Calculated properties

tetragonal SrCaTe4 (P4/nbm), (100) facet, 13.7 Å slab by HSE06 => E_surf 0.4 J/m²